{"formula": "ordered Sn0.5Ge0.5O2", "sg": "Cmmm", "case": "V_Ge^× defect, relative to the pure elements, supercell of 24 atoms", "xc": "DFT (PBE)", "defect formation energy [eV]": 10.89}
{"formula": "Zr6CN5", "sg": "P2/m", "case": "V_Zr^× defect (site 2 of 4), relative to the pure elements, supercell of 24 atoms", "xc": "DFT (PBEsol)", "defect formation energy [eV]": 4.35}
{"formula": "α-LiAlO2", "sg": "R-3m", "case": "neutral Li vacancy, 64-atom cell, from the pure elements", "xc": "RPBE", "remark": "doubtful: it includes the strain energy of another functional's geometry", "defect formation energy [eV]": 4.64}
{"formula": "ordered In0.25Ga0.75Sb", "sg": "Amm2", "case": "V_Sb^× defect (next to 4 Ga), relative to the pure elements, supercell of 32 atoms", "xc": "r2SCAN+D3(BJ)-ATM", "defect formation energy [eV]": 3.53}
{"formula": "KMnBi", "sg": "P4/nmm", "case": "neutral Mn vacancy, 24-atom cell, from the pure elements", "xc": "DFT (PBEsol)", "defect formation energy [eV]": 0.34}
{"formula": "NaVO2", "sg": "C2/m", "case": "Vac_O^× defect, +1.5% biaxial strain in the (001) plane (hexagonal {0001}), 36-atom supercell, referenced to the pure elements", "xc": "DFT (PBEsol)", "remark": "not the ground state", "defect formation energy [eV]": 5.37}
{"formula": "K", "sg": "Fm-3m", "case": "neutral O interstitial, 27-atom cell, from the pure elements", "xc": "PBE+D3(BJ)", "remark": "doubtful: it includes the strain energy of another functional's geometry", "defect formation energy [eV]": -3.16}
{"formula": "Ga2AlSb3", "sg": "P3m1", "case": "neutral Ga-on-Sb antisite (site 1 of 6), 36-atom cell, from the pure elements", "xc": "r2SCAN+D4", "remark": "doubtful: it includes the strain energy of another functional's geometry", "defect formation energy [eV]": 1.38}
{"formula": "4H-Ge", "case": "V_Ge^× defect (site 2 of 2), relative to the pure elements, supercell of 32 atoms", "xc": "MACE-MPA-0 (machine-learned potential)", "defect formation energy [eV]": 1.96}
{"formula": "BiSbSTe2", "case": "V_S^× defect (next to 2 Bi and 4 Sb) in a sheet, relative to the pure elements, supercell of 20 atoms", "xc": "DFT (PBEsol)", "remark": "doubtful", "defect formation energy [eV]": 1.81}
{"formula": "ordered Ge0.2Si0.8", "sg": "R-3m", "case": "Si_Ge^× defect, 30-atom supercell, Ge-rich conditions", "xc": "PET-MAD-S 1.6 (machine-learned potential)", "defect formation energy [eV]": -0.02}
{"formula": "SbIn2As3", "sg": "P-6m2", "case": "neutral Sb-on-As antisite (next to 3 In and 3 Sb), 24-atom cell, from the pure elements", "xc": "WC", "remark": "doubtful: it includes the strain energy of another functional's geometry", "defect formation energy [eV]": 0.33}
{"formula": "Pt3Pd2Ni3Si4", "sg": "Pm", "case": "V_Pd^× defect (12-fold site), relative to the pure elements, supercell of 24 atoms", "xc": "DFT (PBE)", "defect formation energy [eV]": 1.42}
{"formula": "Rb2SnO2", "sg": "P2_12_12_1", "case": "V_O^× defect (4-fold site), relative to the pure elements, supercell of 40 atoms", "xc": "MACE-MPA-0 (machine-learned potential)", "defect formation energy [eV]": 3.98}
{"formula": "Ge3SiO8", "sg": "C2/m", "case": "neutral Ge-on-Si antisite, 48-atom cell, from the pure elements", "xc": "SevenNet-0 (machine-learned potential)", "defect formation energy [eV]": 2.85}
{"formula": "MgCdZnO3", "sg": "Cm", "case": "neutral Mg vacancy, under +1% of biaxial strain in the (11-20) plane, 24-atom cell, from the pure elements", "xc": "PET-OMat-S (machine-learned potential)", "defect formation energy [eV]": 7.07}